TaNb2Mo9 in Immm / r²SCAN / heat of formation: -0.1 eV per atom
Ba4AsBr5 in Immm / r²SCAN / heat of formation: -2.3 eV per atom
Ag4Cu3 in I4/mmm / PET-MAD-S 1.6 (machine-learned potential) / heat of formation: 0.1 eV per atom
LuTlPo2 in R-3m / r²SCAN / heat of formation: -0.9 eV per atom
Lu4S5O3 in Cm / HSE / heat of formation: -2.2 eV per atom
Ag2CdSiSeTe3 in Cm / PET-OMat-S+D3(BJ) (machine-learned potential) / heat of formation: -0.1 eV per atom
Cs8K2Cu2O4TeS in I4/mmm / GAM / heat of formation: -0.8 eV per atom
Hf2ZrTiN4 in C2/m / MACE-MPA-0 (machine-learned potential) / heat of formation: -1.8 eV per atom
Hf3Au2CuAl3 in P-62m / r²SCAN / heat of formation: -0.6 eV per atom
YHfPt4Ga2 in P-6m2 / PET-OMat-S (machine-learned potential) / heat of formation: -1.0 eV per atom
ordered MoS0.5Te1.5 in Pmn2_1 / r2SCAN+rVV10+SOC / heat of formation: -0.5 eV per atom
Tl2CrF6 in P-3m1 / WC (remark: doubtful: it includes the strain energy of another functional's geometry) / heat of formation: -2.3 eV per atom
WC-type HfS in P-6m2 / r2SCAN+SOC (remark: doubtful: it includes the strain energy of another functional's geometry) / heat of formation: -1.7 eV per atom
lizardite-1T (Mg3H4Si2O9), 2D form, 1 layer / DFT-LDA / heat of formation: -2.5 eV per atom
Hf2ZrTi3In2 in Fmmm / BEEF-vdW / heat of formation: -0.1 eV per atom
Ti2Co3Ir3 in R-3m / SOGGA / heat of formation: -0.5 eV per atom
Nb6Si3S3Te2Se in P31m / rev-vdW-DF2 / heat of formation: -0.6 eV per atom
Ni3Ge in Pmmn / GGA-PBEsol / heat of formation: -0.3 eV per atom [experiment: Ni3Ge (Pm-3m): formation enthalpy -117 kJ/mol, or -0.303 eV/atom]
Sc2Co3Ge in P6_3/mmc / GGA-PBEsol / heat of formation: -0.6 eV per atom
Y2Ga6As3N5 in Amm2 / mBEEF (remark: doubtful: it includes the strain energy of another functional's geometry) / heat of formation: -0.5 eV per atom
TaMo2B2 in P4/mbm / r²SCAN / heat of formation: -0.5 eV per atom
NiSbAs in Pmn2_1 / r²SCAN / heat of formation: -0.2 eV per atom
AgInTeS in I2_12_12_1 / r²SCAN / heat of formation: -0.4 eV per atom
SrIrSi in P4/nmm / HSE (remark: doubtful: it includes the strain energy of another functional's geometry) / heat of formation: -0.8 eV per atom